DFT results

1. SnSeS4 (P2/m, no. 10): rVV10 (remark: without LO-TO splitting) highest zone-center phonon 321 cm-1
2. Ba2BiNbO6 (R-3, no. 148), +2% biaxial strain in the (0001) plane: r2SCAN+D3(BJ)-ATM (remark: without LO-TO splitting) highest zone-center phonon 733 cm-1
3. GaInNAs (Pmn21, no. 31), -1% biaxial strain in the (001) plane: DFT (r2SCAN) (remark: without LO-TO splitting) highest zone-center phonon 579 cm-1
4. lithium aluminum iodide (I-4, no. 82), -1% biaxial strain in the (100) plane: DFT-PBEsol (remark: without LO-TO splitting) highest zone-center phonon 336 cm-1